Calculated properties

CoNiSi₄ (P4/nmm), +5.4% shear deformation between [001] and [100] by GGA-PBE => density of states within about 0.4 eV of the Fermi level 0.208 states/eV per atom, energy relative to the unstrained cell 11.67 meV/atom, shear stress 5.032 GPa
CsGa₇ (R3̄m) by r²SCAN => density of states within about 0.4 eV of the Fermi level 0.177 states/eV per atom
NbCo6Ge3Si3 (P6mm) by GGA-PBE => density of states within about 0.4 eV of the Fermi level 0.658 states/eV per atom
ReMoO6 (P4/mbm) by GGA-PBEsol => density of states within about 0.4 eV of the Fermi level 0.159 states/eV per atom
ZrGeSi (P2), at 8 GPa by GGA-PBE => density of states within about 0.4 eV of the Fermi level 0.334 states/eV per atom
CoSi₈Ti₃ (Pm3̄m) by r²SCAN => density of states within about 0.4 eV of the Fermi level 0.604 states/eV per atom
Ag₅InO₆P (P312), cell parameters taken from Ag₅InAsO₆ by GGA-PBEsol => density of states within about 0.4 eV of the Fermi level 0.158 states/eV per atom
MoW3Te8 (Pm), -3.6% uniaxial strain along [100] by LDA (remark: doubtful: the cells may differ in a second way, such as a distortion that only some of them made, so their differences needn't come from the stated change) => density of states within about 0.4 eV of the Fermi level 0.280 states/eV per atom
Sb (R-3m), started as P21/m by PBE+D3(BJ) (remark: doubtful) => density of states within about 0.4 eV of the Fermi level 0.423 states/eV per atom, energy relative to the Pm-3m structure 9.43 meV/atom
WHfO4 (P21/c) by GGA-PBE (remark: doubtful: the average over energy may be far from the value at the Fermi level itself, and can even change the other way) => density of states within about 0.4 eV of the Fermi level 0.567 states/eV per atom
NiAs-type MnSb (P63/mmc), spins ferromagnetic by RPBE => density of states within about 0.4 eV of the Fermi level 0.580 states/eV per atom, spin polarisation near the Fermi level -8.07 %, largest spin moment on one atom 3.397 μB; vs experimental value: MnSb (NiAs type, P63/mmc): ordered moment = 3.3 μB (powder, for Mn, 293 K, magnetic form factor extrapolated to zero scattering vector, neutron diffraction)
WTiO4 (Pmn21), at 6 GPa by r²SCAN => density of states within about 0.4 eV of the Fermi level 0.396 states/eV per atom